First-principles data

formula; space group; system; theory; remark; result
rhombohedral InAl2BSb4; R3m, rhombohedral; -; DFT (PBE); -; DOS within ~0.2 eV of E_F 0.060 states/eV per atom
orthorhombic Mn2GaSi; Pmn2_1, orthorhombic; (100) surface, d_slab = 7.7 Å; DFT (PBE); doubtful; "DOS within ~0.2 eV of E_F 0.587 states/eV per atom; spin polarization near E_F -46.83 %"
rutile MoO2; -; (001) surface, d_slab = 4.7 Å; RPBE; doubtful: the cells may differ in a second way, such as a distortion that only some of them made, so their differences needn't come from the stated change; "DOS within ~0.2 eV of E_F 0.321 states/eV per atom; highest spin magnetic moment among all atomic sites 0.057 Bohr magnetons"
AuAg2; P-3m1; (0001) surface, 14.5 Å film; revPBE; -; DOS within ~0.2 eV of E_F 0.294 states/eV per atom
CaFe2PAs; I4mm; (100) surface, 7.8 Å film; DFT-LDA; doubtful; DOS within ~0.2 eV of E_F 1.143 states/eV per atom
orthorhombic Ta3CN2; Ama2, orthorhombic; (010) surface, d_slab = 9.0 Å; DFT (PBE); -; DOS within ~0.2 eV of E_F 0.477 states/eV per atom
B20 PtAl; -; (001) surface, d_slab = 9.8 Å; DFT (PBE); -; DOS within ~0.2 eV of E_F 0.334 states/eV per atom
face-centered cubic Pt; -; (110) surface, d_slab = 6.9 Å; DFT (PBE); -; DOS within ~0.2 eV of E_F 1.841 states/eV per atom